CH$_3$ adsorbed on the (321) face of molybdenum already covered with 2.4 cyclopentadienyl ligands per square nanometer, lateral cell area: 1.67 nm² / rev-vdW-DF2 (remark: the layer has a lower arrangement that the search missed) / smallest bond length between C of the adsorbate and Mo of the surface: 2.29 Å / longest carbon-hydrogen bond length in the adsorbate: 1.12 Å